Within PW91, VTi2WO8 (C2/m) (+1% (010) biaxial strain) is found to have a density of states within about 0.4 eV of the Fermi level of 0.502 states/eV per atom, a spin polarisation near the Fermi level of 45.14 % and a largest spin moment on one atom of 1.756 μB.

Within PBEsol, AlAuRu3B7 (Pm) (-2% (001) biaxial strain) is found to have a density of states within about 0.4 eV of the Fermi level of 0.249 states/eV per atom and a mean in-plane stress, positive in tension of -6.510 GPa.

Within PBEsol, Ti2LiO4 spinel (+4.5% (001) biaxial strain) is found to have a density of states within about 0.4 eV of the Fermi level of 0.338 states/eV per atom, an energy relative to the unstrained cell of 24.52 meV/atom and a mean in-plane stress, positive in tension of 8.028 GPa.

Within SCAN, NbZr2HfSe8 (Pmm2) (remark: doubtful) is found to have a density of states within about 0.4 eV of the Fermi level of 0.334 states/eV per atom.

Within PBE, CoNi4Si10 (Immm) (+1% uniaxial strain along [001]) is found to have a density of states within about 0.4 eV of the Fermi level of 0.238 states/eV per atom, an energy relative to the unstrained cell of 0.585 meV/atom and a uniaxial stress, positive in tension of 1.536 GPa.

Ta2NS (Amm2) was studied in PBE, where its density of states within about 0.4 eV of the Fermi level equals 0.427 states/eV per atom.

Within PW91, Cr2VZr4N7 (C2/m) is found to have a density of states within about 0.4 eV of the Fermi level of 0.404 states/eV per atom, a spin polarisation near the Fermi level of 28.96 % and a largest spin moment on one atom of 2.765 μB.

Within r2SCAN, Pb2HfBa3O9 (P4/mmm) is found to have a density of states within about 0.4 eV of the Fermi level of 0.221 states/eV per atom.